Simulation summary

Crystal, System, Functional, Remark, Result
sandwich of non-crystalline HfO2 between TiN(001) slabs (oxygen content raised by 5.2 atoms per nm²), Ti atom (bonded to 1 O at 1.80 Å and 5 N at 2.09 to 2.24 Å; bonded to the added O; in the electrode's outer plane) at interstitial O (1.8 Å into the amorphous HfO2 from the electrode's outer plane) in a stack, PBEsol ΔSCF on r2SCAN geometries, "atoms' shifts narrowly missed their lab check; one small model of the interface; the stack has a lower, rebuilt form; includes a wider rearrangement of the stack; atoms move off their sites", "Ti 2p3/2 core-level binding energy referenced to E_F and calibrated against one experimental peak 456.28 eV; ΔE_B(Ti 2p) relative to the electrode-interior average without the defect 0.78 eV; initial-state (IS) core-level shift ΔE_IS of Ti 2p, with the mean binding energy inside the electrode of the defect-free system taken as zero 0.43 eV; screening term of ΔBE(Ti 2p) vs. avg. BE inside the electrode without the defect 0.35 eV"
orthorhombic Hf0.5Zr0.5O2 between TiN(111) electrodes, mean line of the regular Ti atoms inside the electrode in a stack, r2SCAN ΔSCF, one small model of the interface, Ti 2p3/2 core-level binding energy referenced to E_F and calibrated against one experimental peak 455.11 eV
clean TiN(100), "surface Ti atom (bonded to 5 N, and to Cl of the adsorbate; level with the adsorbate-free surface's top heavy atom; one of 4 alike) beside intact adsorbed TaCl5, 0.86 nm⁻² coverage", RPBE ΔSCF on r2SCAN+rVV10 geometries, "its lab check passed, but had no case like this; its calibration, in a metal, may not carry over", Ti 2p3/2 core-level binding energy relative to E_F (calibrated against one experimental peak) 454.92 eV
bare C54-TiSi2(001), "surface Ti atom (bonded to 6 Si, and to 2 O of the adsorbate; 0.1 Å above the adsorbate-free surface's top heavy atom) beside intact adsorbed RuO4, coverage 0.64 per nm²", RPBE ΔSCF on r2SCAN+rVV10 geometries, "its lab check passed, but had no case like this; the thin slab distorts; the surface is metastable, as it has a lower form; partly dissociated, with a bond stretched by over 18%; its calibration, in a metal, may not carry over; at best metastable, as a reacted form is lower; a bond of the surface opens", Ti 2p3/2 core-level binding energy relative to E_F (calibrated against one experimental peak) 454.34 eV
"hydroxylated anatase TiO2(001), with 4.7 terminal OH per nm²", "surface Ti atom (bonded to 5 O, and to N of the adsorbate; 1.4 Å below the adsorbate-free surface's top heavy atom) beside reacted Hf(NMe2)4 (turned into C8H25HfN4 (with H from the slab, on O and Ti)), coverage 0.78 per nm²", PBEsol ΔSCF on r2SCAN+rVV10 geometries, "its lab check passed, but had no case like this; the real surface's full reconstruction is left out; its calibration, in a metal, may not carry over; other products may be lower; less sure, as electrons probably drifted into a level that the hole pulls down; less sure for a transition metal in a compound", "Ti 2p3/2 core ionization energy (relative to the vacuum level of the surface with no adsorbate, calibrated using one experimental peak) 462.75 eV"
a-InGaZnO4 (6.9 OH/nm²), "Ti atom (in C6H18N3Ti; bonded to 3 N, and to 2 O of the surface) of the adsorbed product of the step O-H* + Ti(NMe2)4 → O-Ti(NMe2)3* + HNMe2, 0.86 nm⁻² coverage", r2SCAN ΔSCF on r2SCAN+rVV10 geometries, "its lab check passed, but had no case like this; one small patch, and a learned potential made the glass; the surface is metastable, as it has a lower form; its calibration, in a metal, may not carry over; the product may have lower forms; less sure for a transition metal in a compound", "Ti 2p3/2 core ionization energy (relative to the vacuum level of the surface with no adsorbate, calibrated using one experimental peak) 461.04 eV"
gaseous titanium tetrachloride (TiCl4), "Ti atom (bonded to 4 Cl), free gas-phase molecule", r2SCAN ΔSCF on r2SCAN+rVV10 geometries, "its calibration, in a metal, may not carry over; less sure for a transition metal in a compound", "Ti 2p3/2 binding energy (referenced to the vacuum level, calibrated to one measured line) 464.96 eV"